Simulation summary

With DFT (r2SCAN), we obtain for Sc3Zn7Ga2 (R-3m) an electrons per atom (filled shells, Sc 3d) of 2.1, a band centre from the Fermi level (filled shells, Sc 3d) of -1.48 eV, an electrons per atom (filled shells, Zn 3d) of 9.9, a band centre from the Fermi level (filled shells, Zn 3d) of -7.68 eV, an electrons per atom (filled shells, Ga 4s) of 1.4 and a band centre from the Fermi level (filled shells, Ga 4s) of -6.84 eV.